First-principles data

DFT-PBE gives oxygen-site fluorine (F_O) (site 5 of 5) in Ba2TiSnO6 (Pmm2, no. 25) (substitution level 1/24) a substitution energy E_sub of -0.46 eV. HSE06@PBE predicts that ordered InSe0.5S0.5 (Cm, no. 8) has a theoretical energy gap of 1.11 eV. PET-OMat-S (machine-learned potential) predicts that FeMoGe2 (P2_1, no. 4) (remark: without LO-TO splitting) has a highest optical phonon frequency at Γ of 296 cm^-1. DFT (r2SCAN) predicts that a CSi7(010) slab (Cm, no. 8) (d_slab = 7.3 Å) has a work function of 5.01 eV. In experiments on bulk GeO2 (rutile, P42/mnm), the band gap is 4.68 eV. DFT-PBE gives a pyrite-type germanium oxide(001) slab (d_slab = 7.1 Å) (remark: doubtful) a theoretical energy gap of 1.55 eV. DFT (LDA) gives a 2H-germanium carbide(10-10) slab (hydrogen-terminated film, 14.0 Å thick) an E_vac − E_CBM of 1.88 eV. DFT (LDA) gives YScAl2N4 (P1, no. 1) a formation energy per atom of -1.93 eV per atom. AM05 predicts that a neutral indium self-interstitial (In_i) in ordered In1.5Ga0.5O3 (R3, no. 146) (40-atom supercell, referenced to the pure elements) (remark: doubtful: it includes the strain energy of another functional's geometry) has an E_f of 4.51 eV. r2SCAN+D3(BJ) predicts that InGaPSb (Pmc2_1, no. 26) (remark: doubtful: it includes the strain energy of another functional's geometry) has a formation energy per atom of -0.29 eV per atom. DFT-PBEsol predicts that HfWTi2O8 (Cmm2, no. 35) has an average DOS within approximately ±0.4 eV of the Fermi level of 0.417 states/eV per atom and a spin polarization near E_F of 28.46 %. PET-OMat-S (machine-learned potential) gives Ti3CrN4 (P4/mmm) a volume of 9.4 A^3/atom. DFT (LDA) gives zirconium-site niobium (Nb_Zr) (next to 6 Te) in ordered ZrSe0.5Te1.5 (P3m1, no. 156) (doped with 25% niobium) an average DOS within approximately ±0.4 eV of the Fermi level of 0.608 states/eV per atom. PET-OMat-S (machine-learned potential) gives In6Ga6P9Sb2As (Pm, no. 6) a K_0 of 58 GPa. DFT-PBE predicts that WIrO4 (I4_1md, no. 109) has an average DOS within approximately ±0.4 eV of the Fermi level of 0.487 states/eV per atom, a G_H of 72.33 GPa, a VRH Young's modulus of 197.5 GPa, a stiffness matrix element C11 of 427.4 GPa, a stiffness matrix element C12 of 44.10 GPa and a stiffness matrix element C13 of 232.2 GPa. DFT-PBEsol predicts that SnWO4 (stannous tungstate) (I4_1md, no. 109) (remark: doubtful: the cell and its end members may not have kept one structure) has an energy of mixing ΔE_mix (reference states: SnO2 and WO2, both in space group P42/mnm) of 106.4 meV atom⁻¹. PBE+D3(BJ) gives HfZrSnSe6 (P312, no. 149) (remark: without LO-TO splitting) a highest optical phonon frequency at Γ of 237 cm^-1. DFT-PBE gives Te substituting for Br in SrHBr (P4/nmm) (1 in 16) a substitution energy E_sub of 2.92 eV. PBEsol0 predicts that zirconium-site scandium (Sc_Zr) (site 1 of 2) in HfZr2GeO8 (Pm, no. 6) (substitution level 1/4) has a theoretical widest DOS gap near the Fermi level E_F of 4.865 eV, a theoretical HOMO-LUMO energy gap ΔE_HL of 1.320 eV, a total spin moment per cell of 1 μ_B and a max. atomic spin moment m_s of 0.535 μ_B. r2SCAN+rVV10 predicts that an atomically thin sheet of 2H-molybdenum ditelluride (P6_3/mmc, no. 194) (3-layer-thick film) has an average nearest-neighbor distance ⟨d_NN⟩ of 2.720 Å, a z_max − z_min of the atomic positions of 17.79 Å and an average spacing between adjacent layers of 7.101 Å. revTPSS predicts that an atomically thin sheet of 3R-molybdenum diselenide (3-layer-thick film) (remark: doubtful) has an ionisation energy of 4.91 eV. HSEsol predicts that an atomically thin sheet of WSeTe (P6_3mc, no. 186) (2-layer-thick film) has a theoretical energy gap of 1.26 eV. DFT-PBEsol predicts that the (010) surface of InTe (C2/m) (6.7 Å film) has an average nearest-neighbor distance ⟨d_NN⟩ of 2.761 Å, an extent of the slab's atomic coordinates along the surface normal of 4.860 Å and a shortest nearest-neighbor distance of 2.720 Å. PW91 predicts that a B2 HfCo(110) slab (Pm-3m, no. 221) (d_slab = 4.5 Å) (remark: doubtful: it includes the strain energy of another functional's geometry) has a surface energy γ of 1.77 J/m². PBEsol0 gives a Mg2ZnO3(001) slab (Immm, no. 71) (d_slab = 9.1 Å) a theoretical lowest direct band-gap energy E_dir of 3.508 eV.